DFT results

NaCl (100)/CsPbCl3 (100) interface by r²SCAN+rVV10 with HSE06 band edges → hole barrier from the film into the substrate -2.74 eV, electron barrier from the substrate into the film 2.39 eV
Ti (10-10)/SrPo (100) by r²SCAN+rVV10 (remark: this method failed a lab check: work of separation) → work of separation 1.47 J m-2